Computed values

formula	case	theory	pair binding energy ((F_{O}–Y_{Hf})^• from F_{O}^• + Y_{Hf}^×, positive means attraction) [eV]	pair binding energy ((F_{O}–Y_{Hf})^× from F_{O}^• + Y_{Hf}′, positive means attraction) [eV]	pair binding energy ((F_{O}–Y_{Hf})′ from F_{O}^× + Y_{Hf}′, positive means attraction) [eV]
baddeleyite-type hafnia	O-site F paired with Hf-site Y	HSE	0.28	0.52	0.40